Computed values

According to hybrid DFT (HSE06), β-K2SO4-type Ba₂SiO₄ has a computed minimum direct band gap of 6.42 eV.